Computed values

[r2SCAN+U+rVV10] monoclinic Ti7Br16 (space group P2_1/c): elastic stiffness C44 = 14.6 GPa, elastic stiffness C55 = 9.7 GPa, elastic stiffness C66 = 14.9 GPa, elastic stiffness C15 = -0.4 GPa, elastic stiffness C25 = -2.4 GPa, elastic stiffness C35 = -0.3 GPa
[r2SCAN] trigonal La9Al3N2 (space group P-3m1): site-resolved magnetic moment (N) = 0.03 μ_B
[r2SCAN+rVV10] C10H14CdN8O2 (space group P-1): elastic stiffness C24 = 1.3 GPa, elastic stiffness C25 = -4.1 GPa, elastic stiffness C26 = -6.6 GPa, elastic stiffness C34 = 1.9 GPa, elastic stiffness C35 = 3.5 GPa, elastic stiffness C36 = 0.5 GPa
[r2SCAN] orthorhombic Pd5PtAl6 (space group Immm): formation energy per atom = -0.9 eV atom⁻¹
[r2SCAN] hexagonal Y4ZnN3 (space group P6_3/mmc): avg. Bader charge (Y) = 1.80 e, avg. Bader charge (Zn) = -1.22 e, avg. Bader charge (N) = -2.00 e
[HSE06] AgInF4 (space group Cmmm): calculated min. direct gap = 2.92 eV, calculated band gap with SOC = 2.87 eV
[r2SCAN] trigonal AgPt2S3 (space group P-3m1): K_0 = 70 GPa
[r2SCAN+rVV10] triclinic ZnInAlTe3Se (space group P1): electron density-of-states effective mass = 0.45 mₑ, effective conduction band density of states (300 K) = 7.6e+18 cm⁻³, energy offset of the second conduction band from the first = 0.42 eV, effective hole mass = 0.50 mₑ, m_h* (DOS) = 1.3 mₑ, effective density of states in the valence band at room temperature = 3.6e+19 cm⁻³
[r2SCAN] hexagonal NbPtCu (space group P-6m2): K_0 = 224 GPa
[r2SCAN] V4InAl (space group P4/mmm): plasma frequency ω_p = 2.92 eV, Fermi velocity v_F (rms) = 2.09 ×10⁵ m/s, interconnect figure of merit ρλ = 12.8 ×10⁻¹⁶ Ω m², minimum plasma frequency = 0.90 eV, maximum Drude plasma frequency = 3.51 eV, resistivity–mean free path product along the best axis = 8.89 ×10⁻¹⁶ Ω m²
[r2SCAN] La5Sn3N (space group P63/mcm): La 5d orbital occupancy per atom = 1.9, E_F-referenced center of mass of the occupied La 5d partial DOS = -1.68 eV, La 4f orbital occupancy per atom = 0.2, E_F-referenced center of mass of the occupied La 4f partial DOS = -1.22 eV, Sn 5s orbital occupancy per atom = 1.4, E_F-referenced center of mass of the occupied Sn 5s partial DOS = -6.64 eV
[r2SCAN] Cs2BaCu3F12 (space group C2/m): average volume per atom = 16 Å³ per atom